First-principles data

| compound | symmetry | theory | states at the Fermi level [per eV per atom] |
|---|---|---|---|
| PS4Sc8Se3 | R-3m, rhombohedral | DFT-r2SCAN | 0.48 |
| LaMnP2Rh | I-4m2, tetragonal | DFT-r2SCAN | 0.55 |
| CaGaGeSr | Amm2, orthorhombic | DFT-r2SCAN | 0.28 |
| AlC2CuV4 | P-6m2, hexagonal | DFT-r2SCAN | 0.59 |
| AuS3Y4 | Cmmm, orthorhombic | DFT-r2SCAN | 0.58 |
| Ba2NiRh2 | Immm, orthorhombic | DFT-r2SCAN | 0.57 |
| MoNb14W | Cmmm, orthorhombic | DFT-r2SCAN | 1.20 |
| Mg3Sr6Zn | P2_1/m, monoclinic | DFT-r2SCAN | 0.91 |